DFT results

## β-Si₃N₄(0001) bearing 6.0 NH₂ groups and 6.0 NH groups per nm², reaction N-H* + ZrCl4 → N-ZrCl3* + HCl (first ligand exchange), periodic surface cell, 1.50 nm²
RPBE//r2SCAN+rVV10 results
remark: r2SCAN+rVV10 missed its lab check on barriers; a higher saddle may lie on the way; other bonds change too; the path ends above the lowest product, and the step's own rise may be far lower
Ea,overall incl. desorption (largest energy increase from any state to a later one): 1.35 eV

## monoclinic HfO₂(001) bearing 7.6 bridging OH per nm² (hydroxylated), reaction O-TaCl4* + H2O → O-TaCl3(OH)* + HCl (co-reactant's ligand exchange; following O-H* + TaCl5 → O-TaCl4* + HCl; the grafted Ta is bonded to two O of the surface), slab area 1.06 nm² per cell
RPBE//r2SCAN+rVV10 results
remark: r2SCAN+rVV10 missed its lab check on barriers; a higher saddle may lie on the way; other bonds change too; the barrier may be largely the molecule's release from another site; the path ends above the lowest product, and the step's own rise may be far lower
overall ΔE‡ including the desorption step (greatest rise from any state to any that follows it): 0.77 eV